Compound; Space group; Theory; Orientationally averaged effective hole mass (harmonic average) [m_0]
Sr2BiSbO2S3; Cm; BLYP; 0.566